DFT results

PtP in R-3m (-4.5% biaxial strain in the (0001) plane, other dimensions held) was studied in optB88-vdW, where its density of states within about 0.2 eV of the Fermi level equals 0.571 states/eV per atom and its mean Fermi velocity equals 5.530 10⁵ m/s.